DFT results

Calculations on the reaction Hf(MeCp)2(NH2)* → Hf(MeCp)2* + NH2* on Hf/N-terminated HfN(100) with rev-vdW-DF2 yield a dTS(Hf-N), breaking bond of 3.20 Å, a magnitude of the TS imaginary frequency with the slab atoms held fixed of 216 cm-1, a net Bader charge on the adsorbate in the activated complex of -0.70 e and a ΔE_ZPE‡ for the forward reaction of -0.10 eV.